DFT results

When InNaTe₂ (I4̄2d) is calculated with HSE06, the calculated smallest direct band-gap energy Eg,dir is 2.10 eV and the calculated band gap with SOC is 1.88 eV. When AlCdCuTe₃ (I4̄2d) is calculated with HSE06, the calculated smallest direct band-gap energy Eg,dir is 1.84 eV and the calculated band gap with SOC is 1.59 eV. We ran r2SCAN+rVV10 on tetragonal Ru₂Ge₃ and found that its calculated smallest direct band-gap energy Eg,dir is 0.45 eV. In experiments on it, the band gap is 0.34 eV (tetragonal high-temperature phase, high-temperature phase, gap derived from resistivity, resistivity vs temperature). When Mg2SiSe4 (Pnma) is calculated with r2SCANh, the calculated smallest direct band-gap energy Eg,dir is 3.21 eV, the calculated band gap with SOC is 3.20 eV, the mass per unit volume is 3.99 g/cc and the decomposition energy ΔEd (compound minus competing phases) is -19 meV per atom. We ran HSE06 on NpBa₆O₈ (Fm3̄m) and found that its calculated smallest direct band-gap energy Eg,dir is 2.54 eV. We ran HSEsol on Eu₂Si (Pnma) and found that its calculated smallest direct band-gap energy Eg,dir is 0.17 eV, its mass per unit volume is 6.13 g/cc and its decomposition energy ΔEd (compound minus competing phases) is -32 meV per atom. We ran HSE06 on Ge₃Si (P4̄m2) and found that its calculated smallest direct band-gap energy Eg,dir is 1.18 eV and its calculated band gap with SOC is 0.83 eV. We ran HSE06 on As2TeSe2 (C2/m) and found that its calculated smallest direct band-gap energy Eg,dir is 1.13 eV and its calculated band gap with SOC is 0.92 eV. As measured, As2TeSe2 (amorphous) has an optical gap of 1.0 eV (298 K, glass; edge at 15% transmission, 0.178 cm thick (absorption about 8 cm-1), optical transmission). We ran r²SCAN on orthorhombic strontium zirconium oxide (Pnma) and found that its calculated smallest direct band-gap energy Eg,dir is 4.30 eV. When CaKAsO₄ (R3̄) is calculated with HSE06, the calculated smallest direct band-gap energy Eg,dir is 5.88 eV. When Ca7TeBr12 (R-3) is calculated with HSE06, the calculated smallest direct band-gap energy Eg,dir is 5.00 eV and the calculated band gap with SOC is 4.75 eV. When Zn₂HgS₃ (Cc) is calculated with HSE06, the calculated smallest direct band-gap energy Eg,dir is 2.16 eV and the calculated band gap with SOC is 2.14 eV.